CdHfO3 in its perovskite form, R3c phase, no external stress
functional: r2SCAN+rVV10
remark: not checked against measurements
average Cd bond length: 2.302 Å
minimum bond length around Cd: 2.215 Å
effective CN of Cd atoms: 5.1
max. Cd displacement from ideal site: 0.46 Å
average Hf bond length: 2.083 Å
minimum bond length around Hf: 2.051 Å